DFT results

PBEsol predicts that GdBiSO2 (space group Cm, no. 8) has a mean interatomic distance between oxygen and its 3 nearest neighbouring atoms of 2.282 Å and a mean interatomic distance between sulfur and its 3 nearest neighbouring atoms of 2.721 Å. HSE06 predicts that HfZr2TiS6O2 (space group C2) has a mean interatomic distance between oxygen and its 3 nearest neighbouring atoms of 2.316 Å and a mean interatomic distance between sulfur and its 3 nearest neighbouring atoms of 2.516 Å. r²SCAN+rVV10 gives Mn2CoS3O3 (space group Cm, no. 8) a mean interatomic distance between oxygen and its 3 nearest neighbouring atoms of 1.945 Å and a mean interatomic distance between sulfur and its 3 nearest neighbouring atoms of 2.265 Å. PBEsol gives Gd2Bi2S3O3 (space group Cm) a mean interatomic distance between oxygen and its 3 nearest neighbouring atoms of 2.208 Å and a mean interatomic distance between sulfur and its 3 nearest neighbouring atoms of 2.759 Å. PBEsol predicts that GdBiO3 (space group Cm, no. 8) has a mean interatomic distance between oxygen and its 3 nearest neighbouring atoms of 2.248 Å. r2SCAN predicts that Nb2TiVS6O2 (space group C2/m, no. 12) has a mean interatomic distance between oxygen and its 3 nearest neighbouring atoms of 2.060 Å and a mean interatomic distance between sulfur and its 3 nearest neighbouring atoms of 2.448 Å.